At the DFT (r2SCAN) level, β-phase Ga$_{2}$O$_{3}$ (C2/m) doped on Ga sites to P/(P + Ga) = 1.67 at.% (6.3×10²⁰ P atoms/cm³) (uncharged dopants in a regular array, each next to 4 oxygen atoms, r2SCAN lattice as before doping, mirror-only site symmetry, SOC ignored) (remark: the same calculation in HSE06 missed its lab check) shows a Fermi energy measured from the top of the valence band of 4.120 eV, an increase in the optical gap ΔE$_{g}$,opt of 1.165 eV, a m*$_{opt}$ (electrons) of 0.460 m_0 and an unscreened plasma frequency of 1.95 eV.
According to TASK on r²SCAN geometries, Se-doped BAs (F-43m, 6.25% of As sites substituted, 2.3×10²¹ cm⁻³) (neutral dopants in a periodic supercell, undoped r2SCAN lattice parameters, without SOC) (remark: the same calculation in HSE06 missed its lab check) has a Fermi energy measured from the top of the valence band of 1.996 eV, a m*$_{opt}$ (electrons) of 0.397 m_0 and an unscreened plasma frequency of 2.82 eV.
According to DFT (r2SCAN), Al-substituted CdTe (F-43m, 3.12% Al occupancy on the Cd site, 4.5×10²⁰ cm⁻³) (ordered neutral dopants, r2SCAN+rVV10 lattice parameters of the pristine host, spin-orbit coupling neglected) (remark: the same calculation in HSE06 missed its lab check; the sampled k-points may miss some valleys) has a Fermi energy measured from the top of the valence band of 2.175 eV, an increase in the optical gap ΔE$_{g}$,opt of 1.073 eV, a m*$_{opt}$ (electrons) of 0.369 m_0 and an unscreened plasma frequency of 1.30 eV.
According to DFT (r2SCAN), carbon-doped P6₃mc InN with 1.39% substitution on the indium sublattice (4.5×10²⁰ dopant atoms/cm³) (neutral dopant superlattice, lattice fixed at the undoped r2SCAN value, C$_{s}$ site, without SOC) (remark: the same calculation in HSE06 missed its lab check) has a Fermi energy measured from the top of the valence band of 1.295 eV, an increase in the optical gap ΔE$_{g}$,opt of 1.330 eV, a m*$_{opt}$ (electrons) of 0.345 m_0 and an unscreened plasma frequency of 1.33 eV.
According to DFT (r2SCAN), MgZnO2 (Pmc21) with F on 3.12% of the O sites (1.3×10²¹ cm⁻³) (ordered alloy, periodic array of neutral dopants, site beside 2 Mg and 2 Zn, at the undoped r2SCAN lattice, site symmetry m, no spin-orbit coupling) (remark: the same calculation in HSE06 missed its lab check; another form is close in energy, and other methods may prefer it) has a Fermi energy measured from the top of the valence band of 3.643 eV, an increase in the optical gap ΔE$_{g}$,opt of 0.998 eV, a m*$_{opt}$ (electrons) of 0.517 m_0 and an unscreened plasma frequency of 1.88 eV.
At the DFT (r2SCAN) level, Zn$_{2}$SnO$_{4}$ (P$_{4122}$) containing 7.7×10²⁰ cm⁻³ substitutional Sb on Zn sites (3.12% site fraction) (periodic supercell, dopant charge state q = 0, site next to 4 O, undoped r2SCAN cell parameters, site point group 2, SOC not included) (remark: the same calculation in HSE06 missed its lab check; the Fermi level is uncertain) shows a Fermi energy measured from the top of the valence band of 3.076 eV and an increase in the optical gap ΔE$_{g}$,opt of 1.066 eV.
According to HSE06 on r²SCAN geometries, anatase TiO$_{2}$ (I41/amd) with H/(H+O) = 3.12% (1.8×10²¹ cm⁻³) (neutral dopants in a periodic supercell, undoped r2SCAN lattice parameters, without SOC) (remark: this method missed its lab check; the Fermi level is uncertain) has a Fermi energy measured from the top of the valence band of 4.142 eV.
At the HSE06 on r²SCAN geometries level, GaN (space group P63mc) doped with 1.2×10²¹ cm⁻³ Zr (2.78% of the Ga sublattice) (neutral dopants in a periodic supercell, undoped r2SCAN lattice parameters, without SOC) (remark: this method missed its lab check) shows a Fermi energy measured from the top of the valence band of 4.491 eV, an increase in the optical gap ΔE$_{g}$,opt of 1.491 eV, a m*$_{opt}$ (electrons) of 0.449 m_0 and an unscreened plasma frequency of 1.94 eV.
At the DFT (r2SCAN) level, Cl-substituted ZnSe (F-43m, 3.12% Cl occupancy on the Se site, 6.9×10²⁰ cm⁻³) (neutral dopants in a periodic supercell, undoped r2SCAN lattice parameters, without SOC) (remark: the same calculation in HSE06 missed its lab check; the sampled k-points may miss some valleys) shows a Fermi energy measured from the top of the valence band of 2.952 eV, an increase in the optical gap ΔE$_{g}$,opt of 1.224 eV, a m*$_{opt}$ (electrons) of 0.401 m_0 and an unscreened plasma frequency of 1.54 eV.
According to LAK on r²SCAN geometries, Pmc2₁ MgZnO$_{2}$ with an Sb-for-Mg substitution level of 3.12% (6.6×10²⁰ cm⁻³) (non-SOC calculation, ordered alloy host at its undoped r2SCAN lattice constants, periodic neutral impurity array) (remark: the same calculation in HSE06 missed its lab check) has a Fermi energy measured from the top of the valence band of 3.597 eV, an increase in the optical gap ΔE$_{g}$,opt of 0.748 eV, a m*$_{opt}$ (electrons) of 0.516 m_0 and an unscreened plasma frequency of 1.33 eV.
According to LAK on r²SCAN geometries, O-site-doped InGaZnO$_{4}$ (R3m, H/(H + O) = 1 at.%, N_H = 4.9×10²⁰ cm⁻³) (separate Ga and Zn layers, neutral dopants (periodic supercell), site neighbored by 1 Ga and 3 Zn, pristine r2SCAN lattice, spin-orbit coupling excluded) (remark: the same calculation in HSE06 missed its lab check) has a Fermi energy measured from the top of the valence band of 2.766 eV, an increase in the optical gap ΔE$_{g}$,opt of 0.790 eV, a m*$_{opt}$ (electrons) of 0.385 m_0 and an unscreened plasma frequency of 1.33 eV.
According to DFT (r2SCAN), S-substituted InSb (F-43m, 6.25% S occupancy on the Sb site, 9.0×10²⁰ cm⁻³) (ordered neutral dopants, r2SCAN+rVV10 lattice parameters of the pristine host, spin-orbit coupling neglected) (remark: the same calculation in HSE06 missed its lab check; the Fermi level is uncertain; the doped cell's gap is inverted; the sampled k-points may miss some valleys) has a Fermi energy measured from the top of the valence band of 1.051 eV and an increase in the optical gap ΔE$_{g}$,opt of 1.019 eV.